ωB97X-D3(BJ) predicts that the gas-phase reaction Ru(C2H5)Cp(CO)2 + SiH(NH2)3 → RuH(C2H5)(CO)2 + Si(NH2)3(cyclo[CHCHCHCHCH]) (second reactant: a molecular model of a hydride on nitride; surface modeled: silicon nitride) has a r(Si–C) for the bond formed in the second product of 1.91 Å, a Mayer bond index for the Si-C bond formed in the second product of 0.92 and a partial atomic charge of silicon in the second product (Hirshfeld method) of 0.45 e.
B3LYP-D4/C-PCM gives the first transition state in the aqueous cleavage of the Si-C bond of SiF3-CH3 (a cluster model of a low-k organosilicate) by OH⁻ (6 further explicit waters, etchant at 1 mol/L, associative path; at this point: Si-O forms and H transfer) a Si–C distance to the leaving group of 1.815 Å, an absolute value of the imaginary frequency of 39 cm-1, a d(Si–O) of the forming bond of 3.223 Å and a bond angle between the attacking and departing groups of 79 °.
ωB97X-D3(BJ) gives the RhH(CH2CHCH2)2···Si(CH2CHCH2)(CH3)3 product complex formed by gas-phase ligand exchange between Rh(CH2CHCH2)3 and SiH(CH3)3 (singlet) a Si–C distance (bond formed in the reaction) of 1.89 Å and a Mayer bond order of the Si–C bond formed in the reaction of 1.03.
ωB97X-D3(BJ) predicts that gaseous Si(iPr)Cl2⁺ (singlet, cation of: dichloro(isopropyl)silicon) has a Si–C distance (center to ligand) of 1.834 Å, a Si–Cl distance (center to ligand) of 1.961 Å, a C–Si–Cl angle of 122 ° and an angle between two Si–Cl bonds of 116 °.
ωB97X-D3(BJ) predicts that the product complex of the gas-phase reaction Hf(CH3)2Cp2 + SiH(OSiH3)3 → HfH(CH3)Cp2 + Si(CH3)(OSiH3)3 (singlet; second reactant: a molecular model of a hydride; surface modeled: silica) has a Si–C distance (bond formed in the reaction) of 1.84 Å and a Mayer bond order of the Si–C bond formed in the reaction of 1.20.
ωB97X-D3(BJ) gives the transition state of the gas-phase reaction Hf(CH3O)(MeCp)2(CH3) + cyclo[NHSiH2NHSiH2] → Hf(NHSiH2NHSiH2CH3)(CH3O)(MeCp)2 (singlet path; second reactant: a molecular model of a silazane ring of two Si; surface modeled: silicon nitride) a bond-forming Si···C distance of 2.31 Å and a Si–C Mayer bond order (forming bond) of 0.52.
ωB97X-D3(BJ) gives gaseous SiEt2Cl2⁻ (doublet, anion of: dichlorodiethylsilane) (remark: the ion is at best metastable) a Si–C distance (center to ligand) of 1.896 Å, a Si–Cl distance (center to ligand) of 2.327 Å, an angle between two Si–C bonds of 108 °, a C–Si–Cl angle of 96 ° and an angle between two Si–Cl bonds of 159 °.
ωB97X-D3(BJ) gives gaseous SiMe2(NHSiMe3)⁻ (singlet, anion of: dimethyl(trimethylsilylamido)silicon) a Si–C distance (center to ligand) of 1.945 Å, a Si–N distance (center to ligand) of 1.822 Å, a C-Si-C angle (at the central atom) of 97 degrees and a C-Si-N angle (at the central atom) of 99 degrees.
ωB97X-D3(BJ) predicts that the transition state of the gas-phase reaction Hf(MeCp)2(CH3)2 + cyclo[OSiH2OSiH2OSiH2] → Hf(OSiH2OSiH2OSiH2CH3)(MeCp)2(CH3) (singlet path; second reactant: a molecular model of a siloxane ring of three Si; surface modeled: silica) has a bond-forming Si···C distance of 2.36 Å and a Si–C Mayer bond order (forming bond) of 0.44.
ωB97X-D3(BJ) gives an intermediate of the gas-phase reaction Ru(C2H5)Cp(CO)2 + Si(NH2)4 → Ru(NH2)Cp(CO)2 + Si(NH2)3(CH2CH3) (singlet, with both the old and the new bonds, off the path; second reactant: a molecular model of an amino group; surface modeled: silicon nitride) a Si–C distance (bond formed in the reaction) of 2.04 Å and a Mayer bond order of the Si–C bond formed in the reaction of 0.85.
B3LYP-D4/C-PCM predicts that the second transition state in the aqueous cleavage of the Si-C bond of SiF3-CH3 (a cluster model of a low-k organosilicate) by OH⁻ (3 further explicit waters, etchant at 1 mol/L, associative path; at this point: Si-O forms, Si-C breaks and H transfer) has a Si–C distance to the leaving group of 2.204 Å, an absolute value of the imaginary frequency of 1490 cm-1, a d(Si–O) of the forming bond of 1.860 Å and a bond angle between the attacking and departing groups of 78 °.
B3LYP-D4/C-PCM gives the first transition state in the aqueous cleavage of the Si-C bond of Si(CH3)3-CH3 (a cluster model of a low-k organosilicate) by acid hydrolysis with H3O⁺ (3 further explicit waters, etchant at 1 mol/L, dissociative path; at this point: Si-C breaks and H transfer) a Si–C distance to the leaving group of 2.031 Å and an absolute value of the imaginary frequency of 904 cm-1.
ωB97X-D3(BJ) gives the transition state of the gas-phase ligand metathesis of Al(C2H5)3 with SiH2Cl2 yielding Al(C2H5)2Cl and SiH2ClCH2CH3 (singlet path) a bond-forming Si···C distance of 2.13 Å and a Si–C Mayer bond order (forming bond) of 0.64.
ωB97X-D3(BJ) gives the reactant complex of the gas-phase ligand exchange Si(CH3)3(N(CH3)2) + AlCl3 → SiCl(CH3)2(N(CH3)2) + Al(CH3)Cl2 (singlet) a r(Si–C) of the scissile bond of 1.85 Å, a MBO of the Si–C bond that breaks in the reaction of 1.22, a r(Al–Cl) of the scissile bond of 2.12 Å, a MBO of the Al–Cl bond that breaks in the reaction of 1.10, a Si–Cl distance (bond formed in the reaction) of 3.66 Å and a Mayer bond order of the Si–Cl bond formed in the reaction of 0.03.
ωB97X-D3(BJ) gives the transition state of the gas-phase ligand exchange SiH(CH3)3 + Si2H6 → SiH2(CH3)2 + CH3SiH2SiH3 (singlet path) a bond-forming Si···C distance of 2.11 Å and a Si–C Mayer bond order (forming bond) of 0.61.
ωB97X-D3(BJ) predicts that gaseous SiMe2(NH2)⁺ (singlet, cation of: amidodimethylsilicon) has a Si–C distance (center to ligand) of 1.824 Å, a distance between Si and N of 1.649 Å, an angle between two Si–C bonds of 123 ° and a C–Si–N angle of 118 °.